Simulation summary

B2GP-PLYP-D3(BJ)//ωB97X-D3(BJ) predicts that the gas-phase dissociative ionization e⁻ + N2F2 → NF⁺ + NF + 2 e⁻ (parent molecule: difluorodiazene) (remark: this method's mean absolute error is over its lab check's limit) has a thermochemical threshold E_th(0 K) of 16.03 eV.
r²SCAN-D4//ωB97X-D3(BJ) gives e + SnCl2(AsH3) → Cl + SnCl(AsH3)+ + 2e (dissociative ionization, gas phase) (remark: not checked against measurements) a thermochemical threshold E_th(0 K) of 10.47 eV.